{"compound": "Pd5AuSn3", "space_group": "P63/mcm", "method": "SG4", "N(E) within ~0.4 eV of E_F [states/eV per atom]": 0.349}